Simulation summary

ZnAl2P2I2 [C2, No. 5], biaxial ε∥ = -2%, (001) plane by GGA-PBE → longest distance from P to its first shell of neighbours 2.306 Å, strain normal to the (001) plane 1.749 %
TaCrP8 [C2, No. 5], biaxial ε∥ = +1%, (001) plane by GGA-PBEsol → longest distance from P to its first shell of neighbours 2.480 Å, strain normal to the (001) plane -0.392 %
WP2 [Cmc2_1, No. 36], uniaxial strain ε = +2% along [010] by GGA-PBE → longest distance from P to its first shell of neighbours 2.178 Å, mean transverse strain -0.464 %
GaAl5N3P3 [Cm, No. 8], biaxial ε∥ = +0.5%, (001) plane by GGA-PBEsol → longest distance from P to its first shell of neighbours 2.441 Å, strain normal to the (001) plane -0.400 %
Ga3AlP3As [Amm2], +1.2% uniaxial strain along [100] by GGA-PBE → longest distance from P to its first shell of neighbours 2.419 Å, mean transverse strain -0.265 %
GaAlP2 [Pmc21], +2.4% uniaxial strain along [001] by GGA-PBEsol → longest distance from P to its first shell of neighbours 2.406 Å, mean transverse strain -0.439 %
In2Al3P5 [Imm2, No. 44], biaxial ε∥ = +2%, (100) plane by GGA-PBEsol → longest distance from P to its first shell of neighbours 2.575 Å, strain normal to the (100) plane -1.252 %
InP3O9 [Cc], -0.8% biaxial strain in the (001) plane by GGA-PBE → longest distance from P to its first shell of neighbours 1.612 Å, strain normal to the (001) plane 0.565 %